DFT results

When Ag substituting for Mg in MgMnP (space group P4/nmm) (1 in 8) is calculated with PBEsol, the D(E) averaged from about 0.4 eV below to about 0.4 eV above E<sub>F</sub> is 0.544 states/eV per atom, the spin polarisation near the Fermi level is -17.36 %, the total magnetic moment per cell is 12.54 μ_B and the largest on-site spin moment is 1.587 μ_B.
When the (110) surface plane of tetragonal La<sub>3</sub>ScZn<sub>4</sub> (space group P4/mmm) (9.8 Å thick) is calculated with HSE06, the D(E) averaged from about 0.2 eV below to about 0.2 eV above E<sub>F</sub> is 0.909 states/eV per atom.